| Compound | Symmetry | System | Theory | Remark | Work function φ [eV] |
|---|---|---|---|---|---|
| La4Zn3Ga | R-3m | (11-20) surface, 7.8 Å film | HSE06 hybrid DFT | doubtful: the cell's symmetry or starting geometry may have kept it from a lower structure | 3.10 |
| Ta3Mo | - | film, in (001) orientation,, approx. thickness: 11 Å, orientation: {332} (parent cubic basis) | DFT (PBEsol) | - | 4.03 |
| monoclinic Co3AlSi5 (100) surface | No. 15 | thickness t = 11.4 Å | HSEsol | - | 5.03 |
| hexagonal La3CSb (10-10) surface | No. 194 | thickness t = 6.0 Å | r2SCAN meta-GGA | - | 2.86 |
| CoSn | - | film, in (10-10) orientation,, approx. thickness 10 Å, Si instead of the outermost Sn | BEEF-vdW | doubtful | 4.94 |
| LaSc2Al3 | P4/mmm | (110) surface, 4.9 Å film | r2SCAN meta-GGA | - | 3.08 |
| tetragonal Pt2CuGa (100) surface | No. 139 | thickness t = 7.9 Å | r2SCAN+SOC | - | 4.96 |
| cubic Pd3In (311) surface | No. 221 | thickness t = 4.8 Å | vdW-DF-C09 | - | 4.64 |
| Ru4RhNi | P3m1 | (11-20) surface, 8.0 Å film | r2SCAN+rVV10 | - | 4.53 |
| tetragonal V2Mo (110) surface | No. 139 | thickness t = 12.8 Å | mBEEF | - | 4.74 |
| L12 Fe3Ga (311) surface | - | thickness t = 6.5 Å | r2SCAN meta-GGA | - | 4.38 |
| tetragonal Ir4PtAl5 (110) surface | No. 123 | thickness t = 8.3 Å | r2SCAN+SOC | - | 5.08 |